According to scalar-relativistic r²SCAN, the isolated neutral Al–Ag diatomic system (putative electronic ground state) has a highest occupied molecular orbital energy at a separation of 1.8 Å of -4.31 eV, a highest occupied molecular orbital energy at a separation of 2 Å of -4.38 eV and a highest occupied molecular orbital energy at a separation of 2.2 Å of -4.43 eV.